{"formula": "cubic SrTiO₃ (Pm-3m) containing 2.1×10²¹ cm⁻³ substitutional Cl on O sites (4.17% site fraction)", "case": "neutral dopants in a periodic supercell, undoped r2SCAN lattice parameters, without SOC", "xc": "HSE06 on r2SCAN geometries", "remark": "not checked against measurements; forms that distort the whole host were lower", "Fermi velocity relative to that of the undoped band, corrected for supercell zone folding": 1.04, "Bloch spectral weight of the unfolded band at the Fermi level EF [%]": 92, "site-projected band weight on Cl (Fermi surface) [%]": 0.9, "projected weight of the undoped band on the atom to be replaced, at the Fermi surface [%]": 0.1}
{"formula": "SiBr3Cl adsorbed on Sc/Si-terminated ScSi(010) (axes c < a < b)", "xc": "RPBE//rev-vdW-DF2", "remark": "the same calculation in rev-vdW-DF2 missed its lab check", "adsorption energy (negative values indicate binding) [eV]": -2.00, "ΔEf [HCl(g)/SiH₄(g)/HBr(g)/H₂(g) reference] [eV]": -4.65}
{"formula": "rhombohedral Sb2Te3", "sg": "R-3m", "case": "Ni on Sb's site, with the pure elements as reservoirs", "xc": "r2SCAN+rVV10 with HSE06 band edges", "remark": "an unsure finite-size correction; not checked against measurements", "energy of defect formation with the Fermi level at the gap centre [eV]": 0.31, "defect charge state q (EF at midgap) [e]": -1}
{"formula": "rupture of the boron–oxygen bond of B(OH)₂–OSi(OH)₃, a molecular model of borosilicate glass, through H₃O⁺-mediated acid hydrolysis in water", "case": "microsolvated by 4 extra waters, 1 mol/L etchant, associative route", "xc": "ωB97M-V/SMD//B3LYP-D4", "remark": "this method missed its lab check; in ωB97M-V/SMD it lies below a neighboring minimum, so is no barrier from that side; probably too high, as the hydronium must stay beside the bond", "relative Gibbs energy of TS2 (hydrogen transfer, 25 °C, separated reactants as zero) [kJ mol⁻¹]": 60.6}
{"formula": "zinc blende gallium phosphide", "case": "Hf_Ga center, charge 0, spin 1/2, about D2 symmetry, nucleus: Hf with 4 P at 2.49 Å, part of the defect and with the most spin", "xc": "hybrid DFT (HSE06)", "spin density integrated over the atom's Voronoi cell [electrons]": 0.576, "s contribution to the site's PAW-sphere spin magnetisation [electrons]": 0.003, "PAW-sphere p spin population of the atom [electrons]": 0.003, "d-orbital spin population in the atom's PAW sphere [electrons]": 0.414}
{"formula": "otherwise clean (110)-oriented InAs surface", "case": "reaction Al(CH3)2* → AlCH3* + CH3* (decomposition of an adsorbed fragment; the group's CH3 moves to a surface In atom that is bonded to its site, and its Al atom bonds to a surface As atom that is two bonds from its site) at two bonded surface atoms (In-CH3 and As-Al(CH3)2), cell cross-section 1.57 nm² parallel to the surface", "xc": "RPBE//r2SCAN+rVV10", "remark": "not checked against measurements; the surface rearranged as it relaxed", "reaction energy [eV]": 0.42, "reaction energy for forming the product at the most favorable site found [eV]": 0.02}
{"formula": "the gas-phase protolysis NbBr5 + HN(CH3)2 → Nb(N(CH3)2)Br4 + HBr", "xc": "ωB97X-D3(BJ)", "Nb-N bond length in the first product (bond formed by the reaction) [Å]": 1.88, "MBO(Nb–N) for the new bond in the first product": 1.31, "Hirshfeld atomic charge of niobium in product 1 [e]": 0.67, "H–Br internuclear separation for the new bond in the second-listed product [Å]": 1.42, "Mayer bond order (MBO) of the newly formed H–Br bond in the second product": 0.99}
{"formula": "α-alumina", "sg": "R3̄c, No. 167", "case": "Hᵢ-Ga_Al complex, total magnetic moment 0 μB for q = +1 and 1 μB for q = 0, metastable configuration at q = 0", "xc": "DFT (r2SCAN)", "remark": "one charge is never the lowest (negative U); from an extrapolated curve; such values missed their lab check", "E(q = 0, Req of q = +1) − E(q = 0, Req of q = 0) [eV]": 1.64, "Huang–Rhys factor in charge state 0, starting from the geometry of charge state +1": 29}
{"formula": "reaction NiCp2(g) + 10 NH3(g) → Ni(s) + 10 HCN(g) + 15 H2(g)", "xc": "CCSD(T) with measured sublimation enthalpies", "ΔH_298K for the reaction [eV]": 15.45}
{"formula": "Ni-site Sb in amorphous Ni₅₀Zr₅₀", "case": "site average", "xc": "RPBE on r2SCAN geometries", "remark": "not checked against measurements; a learned potential made the glass; only 2 sites gave a value", "substitution energy with bulk Sb and bulk Ni as reference states [eV]": -0.05}
{"formula": "amorphous In-Ga-O with In:Ga = 2:1", "case": "O atom (bonded to 3 In and 1 Ga; 3.82 Å from the defect) at an O vacancy (charge 0; the missing O was bonded to 1 In and 2 Ga; nearest metals Ga at 1.7 Å, Ga at 2.0 Å, In at 2.4 Å, In at 2.9 Å and Ga at 3.7 Å)", "xc": "LAK on r2SCAN geometries", "remark": "such values missed their lab check; a learned potential made the glass; it may ionize in a larger cell", "C_Q(¹⁷O) [MHz]": 2.33}
{"formula": "Cu atom at the coherent Ir/Ru interface with Ir(111) ∥ Ru(0001)", "case": "solute coverage 1 atom per 0.77 nm², 1:1 coincidence cell, 0° rotation, Ru strained 0.5% and 0.5%", "xc": "RPBE", "remark": "the same calculation in r2SCAN missed its lab check; an idealized interface, with no sites tried inside the Ru; the conductor would break within itself first", "Rice-Wang change in cleavage work per impurity atom (negative when embrittling), impurity left on the Ir side of the cleaved interface [eV]": -0.33}